BEEF-vdW run on NbVMo3(001) surface (space group Cmcm), 4.4 Å thick layer finished: vacuum work function = 4.61 eV
r²SCAN+rVV10 run on VN (space group I41md), (110) surface, 4.7 Å film finished: surface energy = 3.66 J m⁻²
GGA-PBEsol run on BaLaO (space group P4/nmm), Sr substituting for La (SrLa), 1 out of 8 finished: cell parameter a = 4.201 angstrom, lattice parameter c = 12.66 angstrom, average distance from the dopant site to its 4 nearest neighbors = 2.506 angstrom, volume change per atom = 1.735 %
GW (G0W0 from r²SCAN) run on Li8TeSe3O16 (space group P2), neutral Li vacancy (VLi) (site 5 of 5), supercell of 28 atoms (remark: doubtful: the cell, or its vacuum, may be too small for this result) finished: computed widest gap in the density of states around EF = 3.715 eV, computed energy separation between the highest filled and lowest empty states = 3.715 eV